Computed values

When an O atom (bonded to 1 Ga and 3 Zn at 1.88 to 2.13 Å) in amorphous InGaZnO4 (cooled at 3 K/ps) (defect-free, quenched sample 8) is calculated with r2SCAN (remark: such values missed their lab check; a learned potential made the glass), the ¹⁷O NMR quadrupolar coupling parameter C_Q is 2.43 MHz and the quadrupolar asymmetry parameter ηQ is 0.79.